CuGaS2 (copper gallium sulfide) in Pmc21, no. 26 was studied in r2SCAN, where its ΔE for S(s) release equals 1.25 eV/atom and its mass of sulfur liberated in step 1 relative to initial sample mass equals 21.7 %.
LuRbS2 in R-3m, no. 166 was studied in r2SCAN, where its ΔE for S(s) release equals 4.21 eV/atom and its mass of sulfur liberated in step 1 relative to initial sample mass equals 19.8 %.